DFT results

formula & symmetry & system & theory & remark & result \\
\hline
double perovskite Ba$_2$NbO$_6$Sc & - & at 8 GPa & GGA-PBEsol & without LO-TO splitting & ω$_{max}$(Γ) 845 cm-1 \\
O$_6$Sb$_2$SnSr & R3 & - & LDA & - & mean electronic dielectric constant ε$_∞$ 4.281; directionally averaged long-wavelength refractive index 2.069; birefringence Δn (n$_e$ − n$_o$) -0.073 \\
RbCoSe2 & I-4m2 & - & PET-OMat-S (machine-learned potential) & without LO-TO splitting & ω$_{max}$(Γ) 284 cm-1 \\
In2Se & Cmcm & - & r²SCAN & - & ΔH$_f$ -0.40 eV per atom \\
Cd$_4$Te$_7$Zn$_3$ & R3m & - & Stillinger-Weber (force field) & - & lowest ω$_{opt}$(Γ) (< 0 if imaginary) 20.96 cm-1 \\
V2Ir3In & P4/mmm & - & r²SCAN & - & density of electronic states g(E) within roughly 0.2 eV on either side of the Fermi level 0.945 states/eV per atom \\
ordered Ga$_{0.25}$Al$_{0.75}$As$_{0.25}$Sb$_{0.75}$ & Amm2 & at 2 GPa & N12 & - & calculated band gap 0.00 eV \\
N$_2$NbZr & P$\bar{6}$ & - & r²SCAN & - & calculated density 7.174 g cm⁻³; average nearest-neighbour interatomic distance 2.137 angstrom; lattice parameter a 5.343 angstrom; lattice parameter c 5.959 angstrom; mean first-shell distance at the Nb site 2.160 angstrom \\
CoNiPt$_2$ & P4/mmm & - & OFR2 & - & density of electronic states g(E) within roughly 0.4 eV on either side of the Fermi level 1.072 states/eV per atom; spin polarisation in the vicinity of the Fermi level -49.65 %; largest atomic spin magnetic moment 2.005 μ_B \\
TiSiTa2C4 & P2/m & on the lattice of TiAlTa2C4 & r2SCAN+D3(BJ)+SOC & - & density of electronic states g(E) within roughly 0.2 eV on either side of the Fermi level 0.315 states/eV per atom \\
CuPdZn$_2$ & P4/mmm & - & PET-OMAD-S (machine-learned potential) & - & ΔH$_f$ -0.34 eV per atom \\
AgAt$_4$In & I$\bar{4}$ & -0.8% biaxial strain in the (001) plane & r²SCAN & - & lowest ω$_{opt}$(Γ) (< 0 if imaginary) 21.11 cm-1; mean electronic dielectric constant ε$_∞$ 5.020; directionally averaged long-wavelength refractive index 2.241 \\
As$_2$F$_2$O$_6$Zr & P$\bar{3}$m1 & at 2 GPa & rVV10 & doubtful: it relaxed to a cell whose proportions differ from the given one's by over 8% & lowest ω$_{opt}$(Γ) (< 0 if imaginary) 27.89 cm-1 \\
La4PAsSb2 & P2/m & -1% uniaxial strain along [001] & HISS+SOC & - & calculated band gap 0.00 eV \\
ordered In$_{0.25}$Ga$_{0.5}$Al$_{0.25}$Sb & Pmm2 & - & GGA-PBEsol & - & G$_H$ 27.25 GPa; Young's modulus E in the Hill approximation 69.16 GPa; polycrystalline Poisson's ratio ν (Hill average) 0.269; empirical Vickers hardness estimate 4.115 GPa; polycrystalline longitudinal sound velocity 4.036 km s⁻¹ \\
rhombohedral beta-CCuNS & - & - & vdW-DF-cx & - & ΔH$_f$ 0.18 eV per atom \\
AuMoV$_2$ & P4/mmm & - & AM05 & - & V/N 14.5 Å³ per atom \\
In2GaBAs4 & Pmm2 & - & GW (G0W0@r2SCAN) & - & calculated band gap 0.51 eV \\
double perovskite Ba$_2$O$_6$WZn & - & - & r²SCAN & - & lowest ω$_{opt}$(Γ) (< 0 if imaginary) 120.3 cm-1 \\
As$_4$In$_6$PSb & P3m1 & - & rSCAN & - & calculated band gap 0.00 eV \\
Al$_2$AsCuS$_2$ & I$\bar{4}$m2 & on the lattice of CuAl2AsSe2 & HSE & - & calculated band gap 1.77 eV \\
NNiSiY & P4/nmm & - & r²SCAN & - & electron-phonon resistivity at 300 K 27.4 uOhm cm \\
Ba5Sb2OS & P4/mmm & - & MACE-MPA-0 (machine-learned potential) & - & single-crystal elastic constant C44 16.86 GPa; polycrystalline Poisson's ratio ν (Hill average) 0.255; polycrystalline longitudinal sound velocity 3.466 km s⁻¹; transverse sound velocity v$_t$ of the polycrystalline aggregate 1.989 km s⁻¹; Debye temperature derived from elastic moduli 196.6 K \\
ilmenite NiO$_3$Ti & - & - & B1WC & not the ground state & calculated band gap 3.39 eV \\